{"formula": "zinc indium telluride", "sg": "I-42m", "xc": "HSE06@PBE", "calculated Eg [eV]": 1.3, "observed": "ZnIn2Te4 (phase not stated): band gap 1.35 eV (300 K, indirect, unpolarized, reflection)"}
{"formula": "WGeSi", "sg": "Cm", "xc": "PBEsol", "calculated Eg [eV]": 0.0}